First-principles data

| crystal | symmetry | system | functional | remark | result |
|---|---|---|---|---|---|
| Ir2MgSc3 | - | (110)-oriented film, thickness ≈ 9 Å, indices referred to the ordered cell, Pt substituted for the outermost Ir | DFT-HSE06 | doubtful: this k-mesh is coarse for a metal | vacuum work function 3.77 eV |
| Ca2ScPt7P3 | I-4m2 | neutral Pt vacancy (site 1 of 4), 26-atom cell | DFT-PBEsol | - | density of electronic states g(E) within roughly 0.4 eV on either side of the Fermi level 0.348 states/eV per atom |
| AlNb2O8V | No. 8 | - | DFT-r2SCAN | - | formation enthalpy -3.00 eV per atom |
| MoTa2W2(10-11) slab | No. 166 | 11.3 Å thin film | DFT-r2SCAN | - | ⟨dNN⟩ 2.663 angstrom; extent of the slab's atomic coordinates along the surface normal 10.11 angstrom; minimum distance between any two atoms 2.542 angstrom |
| Ba2FeO6Ti | No. 225 | neutral V_Fe, 40-atom host supercell | DFT-r2SCAN | doubtful | electron spin polarization in an energy window around EF 47.60 %; total magnetic moment per cell 8 μB |
| Hf4Se8Te2Zr | - | neutral Zr_Hf (site 2 of 4) in a sheet, 30-atom supercell, referenced to the pure elements | DFT-HSE06 | doubtful: it includes the strain energy of another functional's geometry | defect formation energy -0.02 eV |
| Ra2YOsO6 | Fm-3m | - | r2SCAN+D3(BJ)-ATM | not the ground state | maximum atom-resolved spin moment 1.607 μB |
| CaPd4Au8 | C2/m | neutral Au vacancy (10-fold site), 26-atom cell, from the pure elements | SevenNet-l3i5 (machine-learned potential) | - | defect formation energy 0.96 eV |
| GaLa3MnS7 | No. 173 | neutral O_i, 24-atom supercell, referenced to the pure elements | DFT-PBEsol | not the ground state | defect formation energy -0.73 eV |
| CuRu6Ta5 | No. 71 | - | PET-OMat-S (machine-learned potential) | - | Hill shear modulus 68.71 GPa; E_Hill 188.0 GPa; νH 0.368; longitudinal sound speed in the polycrystalline material 4.839 km/s; transverse wave speed cT in a polycrystalline solid 2.210 km/s; Debye temperature from elastic constants 297.5 K |
| AgAlY(11-20) slab | No. 187 | 4.6 Å thin film | DFT-PBEsol | doubtful: the cells may differ in a second way, such as a distortion that only some of them made, so their differences needn't come from the stated change | surface energy γ 1.41 J/m2 |
| CdMgTe5Zn3(100) slab | No. 44 | 6.6 Å thin film | DFT-HSE06 | - | theoretical lowest direct bandgap 2.489 eV |